Computed values

Formula	Space group	System	Functional	Result
hexagonal TaVGe	P-62m	Cr dopant on a vanadium site (Cr_{V}), 1 in every 9 substituted	HSE	D(E) averaged from about 0.4 eV below to about 0.4 eV above EF 0.200 states/eV per atom; degree of spin polarisation around EF 0.50 %; M_tot per cell 13.28 Bohr magnetons; highest spin moment of any atom 3.191 Bohr magnetons
Ti3Si	Cmcm	Al substituting for Si, 1 in 8	OFR2	D(E) averaged from about 0.4 eV below to about 0.4 eV above EF 0.962 states/eV per atom